With GGA-PBEsol, we obtain for neutral antisite Ga on the P sublattice in Ga2PAs (space group #156) (36 atoms per supercell, pure elements as reference) an E_f of 2.17 eV.
With SCAN, we obtain for Ga3FeO6 (space group #146) a largest atomic spin magnetic moment of 4.125 Bohr magnetons.
With r²SCAN, we obtain for Ga2CO (space group #160) a mean atomic volume of 12.3 Å³ per atom.
With PBEsol+D3(BJ), we obtain for a nanosheet of Bi2Sb4Se3Te6 (space group #12) (1L nanosheet) a directionally averaged hole effective mass (harmonic mean) of 0.523 mₑ.
With PBE+D3(BJ), we obtain for La3YGe2I4 (space group #6) a mean atomic volume of 35.3 Å³ per atom.
With GGA-PBEsol, we obtain for InGa2Al2As5 (space group #119) a formation energy per atom of -0.32 eV/atom.
With GGA-PBEsol, we obtain for a thin (11-20)-oriented layer of Al4C2Si (thickness: approx. 7 Å, indexing: ordered cell, substitution: Ge for outermost Si) a VBM depth below vacuum of 4.18 eV.
Calculations on Ga substituting for Ru in RuO2 (space group P42/mnm) (1 in 8) with GGA-PBEsol yield a ΔE_sub of -1.41 eV.
When ZnO (P63mc) is measured, the electron affinity is 4.5 eV. With GGA-PBE, we obtain for rock-salt ZnO(001) surface (4.3 Å thick film) an electron affinity χ of 4.35 eV.
In experiments on Ga2O3 (C2/m), the formation enthalpy is -1089.1 kJ/mol (monoclinic, 298 K). Calculations on β-Ga2O3 (space group #12) with PBE+D4 (remark: doubtful: it includes the strain energy of another functional's geometry) yield a formation energy per atom of -1.92 eV/atom.
With WC, we obtain for a neutral C-on-N antisite in Ta4CN (space group P-3m1) (24-atom cell, from the pure elements) (remark: doubtful: it includes the strain energy of another functional's geometry) an E_f of 1.06 eV.
In experiments on Si0.5Ge0.5 (alloy, amorphous), the optical gap is 1.45 eV (film, hydrogenated a-Si,Ge:H, about 50 at.% Ge, glow discharge, Tauc plot). With HSE06@PBE, we obtain for zinc-blende SiGe(110) surface (space group #216) (H-terminated 6.0 Å slab) a calculated band-gap energy of 2.17 eV.
With PBE+D3, we obtain for Ge substituting for As in As (space group Cmce) (1 in 24) a density of states within about 0.4 eV of the Fermi energy of 0.175 states/eV per atom.
Calculations on Ge2SSe (space group #11) with rev-vdW-DF2 yield an a-axis lattice constant of 4.359 angstrom, a lattice constant b of 3.790 angstrom, a lattice constant c of 10.79 angstrom, a mass per unit volume of 4.776 g/cm³, an average nearest-neighbor distance of 2.492 angstrom and an interaxial angle β in the conventional cell of 90.70 deg.
With GGA-PBE, we obtain for neutral antisite As on the Al sublattice (next to 1 As and 3 P) in Ga2Al2PAs3 (space group #156) (32-atom supercell) an average displacement of first-nearest-neighbor atoms away from the defect site of 0.114 angstrom and a largest displacement of a host atom of 0.128 angstrom.
Calculations on neutral antisite Sb on the As sublattice in CuPt-ordered Ga2AsSb (space group #160) (28 atoms per supercell, pure elements as reference) with GGA-PBE (remark: doubtful: it includes the strain energy of another functional's geometry) yield an E_f of 0.52 eV.
Calculations on GeSi3(11-20) surface (space group #160) (H-terminated 3.9 Å slab) with GGA-PBEsol yield a surface formation energy with respect to the bulk and H2 molecules of 0.208 J/m².
As measured, Al (α-Al, fcc, Fm-3m) has a work function of 4.28 eV. With WC, we obtain for Al(311) surface (10.9 Å thick film) a WF of 4.30 eV.
With DFT-LDA, we obtain for a nanosheet of PbF4 (space group #139) (3-layer stack) an electron effective mass m* of 0.80 mₑ.
With r²SCAN, we obtain for the (100) surface of InGaAlSb3 (space group Imm2) (11.1 Å film) an electron affinity χ of 4.08 eV.
With r²SCAN, we obtain for an As dopant on a C site in 3C-GeC (1/16 substitution) a ΔE_sub of 2.64 eV.
Calculations on TaNbCN (space group #156) with GGA-PBE yield a density of states within about 0.4 eV of the Fermi energy of 0.490 states/eV per atom.
With GGA-PBEsol, we obtain for a W dopant on a Nb site in NbAs (space group #109) (1/18 substitution) a calculated energy of the lowest unoccupied state relative to the highest occupied state of 0.000 eV.
With PBE+D3(BJ), we obtain for a nanosheet of SnGeBi4Te8 (space group #8) (2-layer stack) an average nearest-neighbor distance of 3.022 angstrom, a thickness between the outermost atoms of 25.20 angstrom and an average layer-to-layer distance of 13.89 angstrom.